Calculated properties

Q: What does r²SCAN give for a (0001)-oriented ScFe₆Ge₄ surface (R3̄m) (terminated by Ge over 3 Fe)?
A: The specific surface energy is 1.57 J m-2.